Crystal	Symmetry	Functional	Result	experimental value
orthorhombic Bi2Pb5O4F8	Imm2, no. 44	r2SCAN	electronic part of the relative permittivity (εel) 4.40	-
ZnBe2I4Br2	Ibam	r2SCAN+rVV10	volume 33.5 Å^3/atom	-
cubic rubidium silicofluoride	Fm-3m, no. 225	r2SCAN	crystal density 3.50 g/cc; energy relative to the most stable decomposition products -85 meV atom⁻¹; E_coh per atom 4.69 eV atom⁻¹	density = 3.3383 g/cm³ (293 K)
orthorhombic BeCH4Br2	Aem2, no. 39	r2SCAN+D3	E_form -0.58 eV atom⁻¹	-